Calculated properties

According to ωB97M-V//ωB97X-D3(BJ), gaseous MoEt (name: ethylmolybdenum) has a ground state multiplicity M of 6. According to ωB97M-V//PBE0-D3(BJ), gaseous Cr(Me-amd)3 (Me-amd: N,N'-dimethylacetamidinato) has an electronic ground-state spin multiplicity of 4. At the ωB97M-V//ωB97X-D3(BJ) level, gaseous HfF3⁻ (anion of: hafnium trifluoride) shows a ground state multiplicity M of 1. According to ωB97M-V//ωB97X-D3(BJ), gaseous GaMe(SiMe3)⁻ (anion of: methyl(trimethylsilyl)gallium) has a ground state multiplicity M of 1.